First-principles data

Crystal & Case & Method & B–H separation at the saddle point for the bond that breaks [Å] & Lower bound on the imaginary frequency of the transition state [1/cm] & Zero-point correction to the TS energy referenced to the separated reactants [eV] \\
\hline
bare Mo(110) & reaction HBpin → B(pin)* + H* (HBpin = pinacolborane), 1.12 nm² cell & r²SCAN+rVV10 & 1.71 & 586 & -0.16 \\